GGA-PBE run on LaPtBN (space group P4/nmm) finished: heat of formation = -1.10 eV/atom
r²SCAN run on BaReO3 (space group C2/m) finished: heat of formation = -2.36 eV/atom
r²SCAN run on Ca3F4Mn2N2 (space group R-3m) finished: heat of formation = -2.60 eV/atom
r2SCAN+rVV10 run on Na2P3 (space group Fmmm) finished: heat of formation = -0.42 eV/atom
GGA-PBE run on CsNdTe2 (space group R-3m) finished: heat of formation = -1.42 eV/atom
GGA-PBE run on CoNaO4P (space group P21) finished: heat of formation = -1.82 eV/atom
r²SCAN run on NNbTi8 (space group Cmcm) finished: heat of formation = -0.40 eV/atom
r²SCAN run on CaMg3Zn2P4 (space group P-3m1) finished: heat of formation = -0.83 eV/atom
r2SCAN+rVV10 run on I2Te (space group P-3m1) finished: heat of formation = -0.06 eV/atom
r²SCAN run on CsFS2V2 (space group P4/mmm) finished: heat of formation = -1.72 eV/atom
r²SCAN run on AsFe7 (space group C2/m) finished: heat of formation = -0.04 eV/atom
r²SCAN run on calcite-type BO3Sc finished: heat of formation = -3.27 eV/atom